r2SCAN gives NaAgSe (sodium silver selenide) (P4/nmm, #129) a hydrostatic pressure coefficient of the energy gap of 28.5 meV/GPa, a calculated dE_g/d ln V of -1.14 eV, a calculated dE_g^dir/d ln V of -1.14 eV and a bulk modulus (K) of 40.1 GPa.

r2SCAN gives LaGe3 (lanthanum germanide) (Cmcm, #63) a volume of 23.2 Å3/atom.

r2SCAN predicts that Cu2ZnSiS4 (Pc) has a C46 of 0.1 GPa.

r2SCAN gives PuO2Cl2 (Pnma, #62) an effective mass of electrons along the crystallographic b axis of 13 mₑ.

r2SCAN predicts that intermetallic Zr2Co2Al (P4/mbm, #127) has an EFG Vzz (Zr) of 6.34 ×10²¹ V/m², a Zr quadrupolar asymmetry parameter ηQ of 0.18, a magnitude of the Zr quadrupole coupling constant of 27.0 MHz, a max. NQR freq. (Zr) of 8.04 MHz, an EFG Vzz (Co) of 3.51 ×10²¹ V/m² and a Co quadrupolar asymmetry parameter ηQ of 1.

r2SCAN predicts that Y4Sc2C3S3 (C2/c, #15) has an average Bader volume per Y atom of 14.0 Å^3, an average Bader volume per Sc atom of 10.5 Å^3, an average Bader volume per C atom of 20.1 Å^3 and an average Bader volume per S atom of 26.1 Å^3.

r²SCAN+rVV10 gives Ce2Y2CI5 (C2/m, #12) a formation enthalpy of -1.30 eV atom⁻¹.

r2SCAN gives VCuZnAl (P4mm) a real permittivity ε′ at 633 nm of 0.70 and an imaginary dielectric function ε2(633 nm) of 27.

r²SCAN+rVV10 predicts that Tl4Dy3TmS8 (thallium dysprosium thulium sulfide) (R-3m, #166) has a splitting of the top two valence bands of 0.81 eV.

r²SCAN+U+rVV10 gives RbZn2MnCl8 (rubidium zinc manganese chloride) (P-1, #2) a calculated band gap of 0.29 eV.

r²SCAN+U+rVV10 gives CdMnI4 (cadmium manganese iodide) (C2/m, #12) an EFG Vzz (Cd) of -0.44 ×10²¹ V/m², a Cd quadrupolar asymmetry parameter ηQ of 0.94, an EFG Vzz (Mn) of 0.177 ×10²¹ V/m², a Mn quadrupolar asymmetry parameter ηQ of 0.33, a magnitude of the Mn quadrupole coupling constant of 1.41 MHz and a max. NQR freq. (Mn) of 0.415 MHz.

r2SCAN gives TiMnNi2Pt2Al2 (P-4m2, #115) a bare intraband plasma frequency ħω_p of 4.55 eV, a minimum unscreened ħω_p over polarizations of 2.90 eV, a lowest volume plasmon energy Ep of 17.39 eV, a solar absorptivity of the opaque material of 46 %, a visible light transmittance of a 10 nm film of 22 % and a hyperbolic bandwidth of 0.00 eV.

r2SCAN predicts that Ba2Ni3Si5 (barium nickel silicide) (Ibam, #72) has a Ba 5p electron count per atom (filled states) of 6.0, a mean energy of the filled barium 5p states measured from the Fermi level of -13.81 eV, a Ni 3d electron count per atom (filled states) of 9.0, a mean energy of the filled nickel 3d states measured from the Fermi level of -2.23 eV, a Si 3p electron count per atom (filled states) of 3.2 and a mean energy of the filled silicon 3p states measured from the Fermi level of -3.60 eV.

r²SCAN+U gives Co2Ti3W(PO4)6 (R3, #146) a Co 3d electron count per atom (filled states) of 7.2, a centre of gravity of the occupied Co 3d states with respect to the top of the valence band of -4.52 eV, a Ti 3d electron count per atom (filled states) of 1.9, a centre of gravity of the occupied Ti 3d states with respect to the top of the valence band of -5.61 eV, a W 5d electron count per atom (filled states) of 3.9 and a centre of gravity of the occupied W 5d states with respect to the top of the valence band of -3.11 eV.

r2SCAN predicts that Sr2AgSn6 (Amm2) has a Drude plasma frequency of 4.58 eV, a root-mean-square Fermi velocity of 8.26 ×10⁵ m/s, a ρ0λ product of 21.2 ×10⁻¹⁶ Ω m², a lowest Drude plasma frequency of 1.50 eV, a maximum Drude plasma frequency of 5.70 eV and a ρλ along the most favorable axis of 13.7 ×10⁻¹⁶ Ω m².

r2SCAN predicts that nickel iodate (Ni(IO3)2) (P2_1, #4) has a nearest-neighbour I–O distance of 1.82 Å and a nearest-neighbour Ni–O distance of 2.03 Å.